First-principles data

Within rev-vdW-DF2//r2SCAN+rVV10, SiMeCl3 adsorbed on bare Si(100), with buckled dimers (p(2×2)) (coverage 0.85 per nm², reacted: split into SiCH3Cl2 (on Si) and Cl (on Si), 1 Si-Cl bond opened) (remark: the same calculation in r2SCAN+rVV10 missed its lab check; other products may be lower) is found to have a reactive adsorption energy E_ads vs. gas-phase adsorbate (more negative = stronger binding) of -2.34 eV.
distorted cubic TaN(100), bare, with adsorbed SOCl₂ (coverage 0.65 per nm², reacted: split into SO (on Ta) and 2 × Cl (on Ta), 2 S-Cl bonds opened) was studied in r2SCAN+rVV10 (remark: this method missed its lab check; distant slab atoms move, so it may depend on the cell's size; the thin slab distorts; the surface is metastable, as it has a lower form), where its reactive adsorption energy E_ads vs. gas-phase adsorbate (more negative = stronger binding) equals -8.25 eV.
the HfI₄/m-HfO₂(1̄11) adsorption system, fluorinated surface with 18.3 fluorine atoms/nm² (coverage 0.76 per nm², reacted: split into HfI3 (on F) and I (on Hf), 1 Hf-I bond opened) was studied in RPBE-D3//r2SCAN+rVV10 (remark: not checked against measurements; the surface is metastable, as it has a lower form; other products may be lower), where its reactive adsorption energy E_ads vs. gas-phase adsorbate (more negative = stronger binding) equals -0.75 eV.
Within r2SCAN+rVV10, MeSO3H adsorbed on dried amorphous SiO2, with strained, exposed Si and 1.4 free OH per nm² (coverage 0.69 per nm², reacted: split into CH3SO3 (on Si) and H (on O), 1 O-H bond opened) (remark: this method missed its lab check; one small patch, and a learned potential made the glass; the surface is metastable, as it has a lower form; other products may be lower) is found to have a reactive adsorption energy E_ads vs. gas-phase adsorbate (more negative = stronger binding) of -3.11 eV.
Within ωB97M-V//r2SCAN+rVV10, SiMe2(NMe2)2 adsorbed on bare Si0.5Ge0.5(100), with buckled dimers (p(2×2)) (coverage 0.82 per nm², reacted: split into SiC4H12N (on Ge and Si) and C2H6N (on Si), 1 Si-N bond opened) (remark: the same calculation in r2SCAN+rVV10 missed its lab check; one random arrangement of the alloy; other products may be lower) is found to have a reactive adsorption energy E_ads vs. gas-phase adsorbate (more negative = stronger binding) of -3.06 eV.
SiMe3(NHSiMe3) adsorbed on bare Rh(111) (coverage 1.01 per nm², reacted: split into Si2C4H13N (on Rh) and 2 × CH3 (on Rh), 2 Si-C bonds opened) was studied in rev-vdW-DF2 (remark: the same calculation in r2SCAN+rVV10 missed its lab check; other products may be lower), where its reactive adsorption energy E_ads vs. gas-phase adsorbate (more negative = stronger binding) equals -1.53 eV.
SiMe2Cl2 adsorbed on bare NiAl(110) (coverage 1.08 per nm², reacted: split into SiC2H6Cl (on Al and Ni) and Cl (on Al and Ni), 1 Si-Cl bond opened) was studied in rev-vdW-DF2 (remark: the same calculation in r2SCAN+rVV10 missed its lab check; other products may be lower), where its reactive adsorption energy E_ads vs. gas-phase adsorbate (more negative = stronger binding) equals -1.09 eV.
Within r2SCAN+rVV10, F2 adsorbed on amorphous Al2O3 with 7.2 F per nm² (coverage 0.90 per nm², reacted: split into 2 × F (on Al), 1 F-F bond opened) (remark: not checked against measurements; one small patch, and a learned potential made the glass; the surface is metastable, as it has a lower form; other products may be lower) is found to have a reactive adsorption energy E_ads vs. gas-phase adsorbate (more negative = stronger binding) of -3.43 eV.
Within r2SCAN+rVV10, HCOOH on Co(0001)-(1×1)-H with H in fcc hollow sites (coverage 1.19 per nm², reacted: CH3O2 (with H from the surface, on Co)) (remark: not checked against measurements; other products may be lower) is found to have a reactive adsorption energy E_ads vs. gas-phase adsorbate (more negative = stronger binding) of -0.39 eV.
Within rev-vdW-DF2//r2SCAN+rVV10, H₂S on the pristine SrO-terminated (001) surface of tetragonal SrTiO₃ (coverage 0.83 per nm², reacted: split into SH (on Sr) and H (on O), 1 S-H bond opened) (remark: not checked against measurements; the real surface's reconstruction is left out; other products may be lower) is found to have a reactive adsorption energy E_ads vs. gas-phase adsorbate (more negative = stronger binding) of -1.76 eV.
SiH₂Cl₂ on Ir(111) precovered with 0.25 ML O in fcc sites, (2×2) cell (coverage 0.98 per nm², reacted: split into SiHCl (on Ir and O), OH (with O from the surface, unbound) and Cl (on Ir), 1 Si-H and 1 Si-Cl bonds opened) was studied in rev-vdW-DF2 (remark: not checked against measurements; other products may be lower), where its reactive adsorption energy E_ads vs. gas-phase adsorbate (more negative = stronger binding) equals -2.96 eV.
Within vdW-DF2, WCl5 adsorbed on bare W(110) (coverage 0.88 per nm², reacted: split into WCl3 (on W) and 2 × Cl (on W), 2 W-Cl bonds opened) (remark: the same calculation in r2SCAN+rVV10 missed its lab check; other products may be lower) is found to have a reactive adsorption energy E_ads vs. gas-phase adsorbate (more negative = stronger binding) of -4.95 eV.
Within r2SCAN+rVV10, InMe3 adsorbed on Ge(100)-(2×1), with one H on each dimer atom (coverage 0.78 per nm², reacted: split into InC2H6 (on Ge) and CH3 (on Ge), 1 In-C bond opened) (remark: not checked against measurements; other products may be lower) is found to have a reactive adsorption energy E_ads vs. gas-phase adsorbate (more negative = stronger binding) of -0.91 eV.
Within RPBE-D3//r2SCAN+rVV10, trimethylaluminum (TMA) adsorbed on clean AlN(101̄0) (coverage 1.08 per nm², reacted: split into AlC2H6 (on Al and N) and CH3 (on Al), 1 Al-C bond opened) (remark: not checked against measurements; counts from the monomer, though the vapour can be largely dimers; other products may be lower) is found to have a reactive adsorption energy E_ads vs. gas-phase adsorbate (more negative = stronger binding) of -3.20 eV.
Within RPBE-D3//r2SCAN+rVV10, AlMe2(OiPr) adsorbed on bare rutile SnO2(110) (coverage 0.78 per nm², reacted: split into AlC4H10O (on O and Sn) and CH3 (on O), 1 Al-C bond opened) (remark: not checked against measurements; electrons probably enter the slab's conduction band, so it's sensitive to the cell and method; depends on the slab's thickness; counts from the monomer, though the vapour can be largely dimers; other products may be lower) is found to have a reactive adsorption energy E_ads vs. gas-phase adsorbate (more negative = stronger binding) of -3.97 eV.
Within rev-vdW-DF2, GeH₄ adsorbate on the clean (110) surface of molybdenum (coverage 0.89 per nm², reacted: split into GeH (on Mo) and 3 × H (on Mo), 3 Ge-H bonds opened) (remark: the same calculation in r2SCAN+rVV10 missed its lab check) is found to have a reactive adsorption energy E_ads vs. gas-phase adsorbate (more negative = stronger binding) of -4.11 eV.
Within rev-vdW-DF2//r2SCAN+rVV10, NF₃ adsorbed at the hydroxylated (111) facet of bixbyite-structured Y₂O₃ bearing 3.1 bridging OH groups per nm² (coverage 0.52 per nm², reacted: split into NO (with O from the surface, on O and Y) and 3 × F (on Y), 3 F-N bonds opened) (remark: not checked against measurements; other products may be lower) is found to have a reactive adsorption energy E_ads vs. gas-phase adsorbate (more negative = stronger binding) of -6.28 eV.
Within vdW-DF2, Cl₂ on the bare (010) surface of orthorhombic NiSi (Pnma, b the shortest lattice parameter) (coverage 0.89 per nm², reacted: split into 2 × Cl (on Si), 1 Cl-Cl bond opened) (remark: not checked against measurements; the thin slab distorts; the surface is metastable, as it has a lower form) is found to have a reactive adsorption energy E_ads vs. gas-phase adsorbate (more negative = stronger binding) of -4.27 eV.
Cl₂ adsorbed at the bare (110) facet of RuAl (coverage 1.00 per nm², reacted: split into 2 × Cl (on Al and Ru), 1 Cl-Cl bond opened) was studied in r2SCAN+rVV10 (remark: this method missed its lab check), where its reactive adsorption energy E_ads vs. gas-phase adsorbate (more negative = stronger binding) equals -5.12 eV.
Within ωB97M-V//r2SCAN+rVV10, HBr* on rutile TiO₂(110) chlorinated with 2.6 on-top and 2.6 bridging Cl per nm² (coverage 0.87 per nm², reacted: split into Br (on Ti) and H (on O), 1 Br-H bond opened) (remark: not checked against measurements; depends on the slab's thickness; other products may be lower) is found to have a reactive adsorption energy E_ads vs. gas-phase adsorbate (more negative = stronger binding) of -1.10 eV.
Within rev-vdW-DF2, H₂ adsorbate on the clean (0001) surface of ruthenium (coverage 0.99 per nm², reacted: split into 2 × H (on Ru), 1 H-H bond opened) (remark: the same calculation in r2SCAN+rVV10 missed its lab check; other products may be lower) is found to have a reactive adsorption energy E_ads vs. gas-phase adsorbate (more negative = stronger binding) of -1.22 eV.
Within ωB97M-V//r2SCAN+rVV10, ClF₃ adsorbed at the bare (100) facet of MgO (coverage 0.71 per nm², reacted: split into F2Cl (on Mg) and F (on Mg), 1 Cl-F bond opened) (remark: not checked against measurements; other products may be lower) is found to have a reactive adsorption energy E_ads vs. gas-phase adsorbate (more negative = stronger binding) of -1.32 eV.
Within HSE06-D3//r2SCAN+rVV10, GaMe3 adsorbed on fluorinated bixbyite In2O3(111), with 10.1 F per nm² (coverage 0.56 per nm², reacted: split into GaC2H6 (on F) and CH3 (on In), 1 Ga-C bond opened) (remark: not checked against measurements; one of several forms of this termination; other products may be lower) is found to have a reactive adsorption energy E_ads vs. gas-phase adsorbate (more negative = stronger binding) of -2.57 eV.
Within HSE06-D3//r2SCAN+rVV10, SiH2Cl2 adsorbed on bare monoclinic ZrO2(-111) (coverage 0.75 per nm², reacted: split into SiH2Cl (on O and Zr) and Cl (on Zr), 1 Si-Cl bond opened) (remark: not checked against measurements; other products may be lower) is found to have a reactive adsorption energy E_ads vs. gas-phase adsorbate (more negative = stronger binding) of -2.88 eV.
Within rev-vdW-DF2, SiCl₄ adsorbate on the clean (100) surface of nickel (coverage 1.04 per nm², reacted: split into SiCl (on Ni) and 3 × Cl (on Ni), 3 Si-Cl bonds opened) (remark: the same calculation in r2SCAN+rVV10 missed its lab check; other products may be lower) is found to have a reactive adsorption energy E_ads vs. gas-phase adsorbate (more negative = stronger binding) of -4.52 eV.
ZnMe2 adsorbed on bare β-Ga2O3(010) (coverage 0.73 per nm², reacted: split into ZnCH3 (on O) and CH3 (on Ga), 1 Zn-C bond opened) was studied in r2SCAN+rVV10 (remark: not checked against measurements; the surface is metastable, as it has a lower form; other products may be lower), where its reactive adsorption energy E_ads vs. gas-phase adsorbate (more negative = stronger binding) equals -3.05 eV.
Within HSE06-D3//r2SCAN+rVV10, MoO₂Cl₂ on the clean wurtzite ZnO(101̄0) surface (coverage 0.75 per nm², reacted: split into MoO2Cl (on O and Zn) and Cl (on Zn), 1 Mo-Cl bond opened) (remark: not checked against measurements; other products may be lower) is found to have a reactive adsorption energy E_ads vs. gas-phase adsorbate (more negative = stronger binding) of -3.35 eV.
Within rev-vdW-DF2, H₂ adsorbate on the clean (0001) surface of titanium (coverage 0.84 per nm², reacted: split into 2 × H (on Ti), 1 H-H bond opened) (remark: the same calculation in r2SCAN+rVV10 missed its lab check; the program warned about an electronic state; other products may be lower) is found to have a reactive adsorption energy E_ads vs. gas-phase adsorbate (more negative = stronger binding) of -2.03 eV.
Within r2SCAN+rVV10, Ta(NMe2)5 adsorbed on amorphous InGaZnO4 with 6.9 OH per nm² (coverage 0.86 per nm², reacted: TaC10H31N5 (with H from the surface, on Ga and O)) (remark: not checked against measurements; one small patch, and a learned potential made the glass; the surface is metastable, as it has a lower form; other products may be lower) is found to have a reactive adsorption energy E_ads vs. gas-phase adsorbate (more negative = stronger binding) of -1.96 eV.